Simulation summary

r2SCAN on HSE06 geometries run on monoclinic HfO2 (P21/c, No. 14), point defect Br_O, charge 0, spin 1/2, on the O site with 3 Hf at a mean 2.08 Å, about C1 symmetry, nucleus: O with 4 Hf at 2.08 to 2.29 Å, 2.08 Å from the atom with the most spin (remark: in a test radical the isotropic part was over 25% off the all-electron value) finished: isotropic ¹⁷O HFCC = -4.48 MHz, anisotropic ¹⁷O hyperfine coupling constant b (A∥ = a + 2b) = -6.74 MHz
r2SCAN+rVV10 run on noncrystalline SiO2 surface with 4.1 OH per 100 Å², etch step (*O)2SiF2 + SF4(g) → (*O)SiF3 + *OSF3 (SF4 breaking the Si-O back bond; once the site has reacted with 1 HF), at the silicon atom that originally has 1.57 and 1.58 Å Si-F bonds and 1.59 and 1.61 Å Si-O bonds, losing the 1.61 Å bond, 1.45 nm² per cell (remark: one patch of a glass that a learned potential made; one site of one small amorphous model; the surface is metastable, as it has a lower form) finished: ΔE_ZPE, adsorbed reactant to TS = 0.01 eV, ZPE(TS) − ZPE(separated reactants) = 0.02 eV, change in zero-point energy upon adsorption, before reaction = 0.01 eV, zero-point energy correction to the reaction energy relative to the separated reactants = 0.01 eV